DFT results

The band of the O-H stretch of weakly hydrogen-bonded OH bonded to Si (2 modes per cell) at the reacting site before the step Zn-O-H* + HfCl4 → Zn-O-HfCl3* + HCl (earlier: ZnMe2 binds at O-H and loses Me as CH4, then H2O replaces the grafted group's Me with OH, releasing CH4) on α-cristobalite SiO2(101) with 4.9 single silanols per nm² (1.6 nm² cell) was studied in r²SCAN+rVV10 (remark: not checked against measurements), where its infrared intensity per cell for polarization perpendicular to the surface equals 35 km/mol.